{"formula": "the reaction Ru(CH2CHCHCH)* → Ru* + CH2CHCHCH* on Ru(0001)", "xc": "r²SCAN+rVV10//rev-vdW-DF2", "remark": "this method puts whole depositions too far uphill", "ΔEr (each adsorbed species calculated separately) [eV]": -0.22}
{"formula": "clean (110) facet of Mo", "case": "reaction [C4H9S]* + GaCl3 → Cl* + [C4H9S]GaCl2* at a full inhibitor layer of butanethiol (bound by BuSH → C4H9S* + ½ H2; 5.9 per nm²), in-plane cell area 1.54 nm²", "xc": "rev-vdW-DF2//r²SCAN+rVV10", "remark": "not checked against measurements", "reaction energy from the separated reactants to the adsorbed products [eV]": -0.84, "ΔEr for non-interacting reactants going to non-interacting products [eV]": 0.98}
{"formula": "elementary step acac* + CH3OH* -> Hacac* + CH3O* on the Rh(211) surface", "case": "Hacac: acetylacetone (enol), acac: acetylacetonate", "xc": "r²SCAN+rVV10//rev-vdW-DF2", "remark": "not checked against measurements; the slab's lower magnetic state isn't used", "ΔEr (each adsorbed species calculated separately) [eV]": -0.26}
{"formula": "otherwise adsorbate-free Si(001) 2×1 surface with one Ge atom in the subsurface directly under the adsorption site", "case": "reaction SiH2* → SiH* + H* (decomposition of an adsorbed fragment; the group's H moves to a surface Si atom that is two bonds from its site) bridging the two atoms of one dimer (Si and Si), in-plane supercell area 2.36 nm²", "xc": "RPBE//r²SCAN+rVV10", "remark": "not checked against measurements; the path was followed in a higher electronic state", "ΔE_rxn [eV]": 0.20}
{"formula": "clean (100) surface of TiN", "case": "reaction Mo(NtBu)2(NMe2)2 → Mo(NtBu)2(NMe2)* + NMe2* (Mo(NtBu)2(NMe2)2 = bis(tert-butylimido)bis(dimethylamido)molybdenum) at a full inhibitor layer of trimethoxy(propyl)silane (bound by Si(nPr)(OMe)3 → SiC5H13O2* + CH3O*; 1.7 per nm²), in-plane cell area 1.78 nm²", "xc": "rev-vdW-DF2//r²SCAN+rVV10", "remark": "not checked against measurements; a product has no bond to the surface, and might desorb", "reaction energy from the separated reactants to the adsorbed products [eV]": 0.51}
{"formula": "amorphous Si3N4 with 4.3 NH2 and 4.3 NH per nm²", "case": "reaction Ru(C6H6)(chd) → Ru(C6H6)* + chd (Ru(C6H6)(chd) = (benzene)(1,3-cyclohexadiene)ruthenium), 1.16 nm² cell", "xc": "HSE06-D3(BJ)//r²SCAN+rVV10", "remark": "not checked against measurements; its edge-sharing tetrahedra may be unusually reactive; one patch of a glass that a learned potential made; the slab has a lower form", "ΔEr for non-interacting reactants going to non-interacting products [eV]": 1.54}
{"formula": "amorphous SiO2 with 4.1 OH per nm²", "case": "reaction [C2H2N3]* + Ru(EtCp)2 → EtCp* + [C2H2N3]Ru(EtCp) (Ru(EtCp)2 = bis(ethylcyclopentadienyl)ruthenium) at a full inhibitor layer of 1,2,4-triazole (bound by triazole + OH* → C2H2N3* + H2O; 3.4 per nm²), 1.45 nm² cell", "xc": "r²SCAN+rVV10", "remark": "not checked against measurements; one patch of a glass that a learned potential made; the slab has a lower form", "ΔEr for non-interacting reactants going to non-interacting products [eV]": 2.43}
{"formula": "OSiO* → SiO* + O* on the Al-terminated Al3Ti(110) surface", "xc": "RPBE//rev-vdW-DF2", "remark": "not checked against measurements; the surface itself rearranges", "ΔEr (each adsorbed species calculated separately) [eV]": -0.03}
{"formula": "dissociation of adsorbed SiHI into adsorbed SiH and an adsorbed I atom on Ni-terminated δ-Ni2Si(100) (axes b < a < c)", "xc": "r²SCAN+rVV10//rev-vdW-DF2", "remark": "not checked against measurements", "ΔEr (each adsorbed species calculated separately) [eV]": -0.48}
{"formula": "(111) surface of silicon with one H atop every top-layer Si atom", "case": "etch step (*Si)3SiF + F2(g) → (*Si)2SiF2 + *SiF (F2 breaking the Si-Si back bond), 1.15 nm² slab cell", "xc": "RPBE//r²SCAN+rVV10", "remark": "not checked against measurements", "energy of reaction, separated reactants to product [eV]": -5.71}
{"formula": "the reaction CHCOH* → CCOH* + H* on Ir(211)", "xc": "optB88-vdW//rev-vdW-DF2", "remark": "not checked against measurements", "ΔEr (each adsorbed species calculated separately) [eV]": -0.13}
{"formula": "amorphous HfO2 surface bearing 6.7 OH groups per nm²", "case": "reaction O-H* + O-Hf(NMe2)3* → (O)2Hf(NMe2)2* + HNMe2 (later ligand exchange; following O-H* + Hf(NMe2)4 → O-Hf(NMe2)3* + HNMe2; the grafted Hf is bonded to one O and one OH of the surface), in-plane supercell area 1.19 nm²", "xc": "r²SCAN+rVV10", "remark": "not checked against measurements; one patch of a glass that a learned potential made", "ΔE_rxn (separated products) [eV]": -0.12, "reaction energy to separated products at the most favorable site found [eV]": -0.18, "reaction energy to the adsorbed products, before desorption [eV]": -0.80, "E_des (product) [eV]": 0.68}
{"formula": "surface reaction Al(CH3CH(CH2)CH3)3(ads) + TiBr4(ads) → Al(CH3CH(CH2)CH3)3Br(ads) + TiBr3(ads) on Al-terminated γ-TiAl(110)", "xc": "optB88-vdW//rev-vdW-DF2", "remark": "this method puts whole depositions too far uphill", "ΔEr (each adsorbed species calculated separately) [eV]": 0.01}
{"formula": "MoO2(NH3)Br2(ad) → MoO2(NH3)Br(ad) + Br(ad) on β-Mo2N(001) (Mo/N-terminated)", "xc": "rev-vdW-DF2", "remark": "this method puts whole depositions too far uphill", "ΔEr (each adsorbed species calculated separately) [eV]": 0.00}
{"formula": "reaction Al(CH3)2(Cp)* → Al(CH3)2* + (Cp)* on Al-terminated Al3Ta(110)", "xc": "r²SCAN+rVV10//rev-vdW-DF2", "remark": "this method puts whole depositions too far uphill", "ΔEr (each adsorbed species calculated separately) [eV]": 0.20}
{"formula": "decomposition of chemisorbed or physisorbed AlCl2 to surface-bound AlCl and Cl on Al/Ni-terminated NiAl(110)", "xc": "rev-vdW-DF2", "remark": "this method puts whole depositions too far uphill", "ΔEr (each adsorbed species calculated separately) [eV]": 0.41}